First-principles data

N vacancy with 2 H atoms added near the interface between Al₂SiO₅ and GaN(0001), 1.5 Å deep in GaN, interface 1, Ga-face (0001) GaN/Al₂SiO₅; r2SCAN (remark: one site in one model; the defect moves or rebonds away from this site; includes a wider rearrangement of the stack; not checked against measurements); binding energy (positive if bound) relative to 2 separate atoms of interstitial H 5.1 Å into the GaN (Fermi level at mid-gap of GaN): 0.93 eV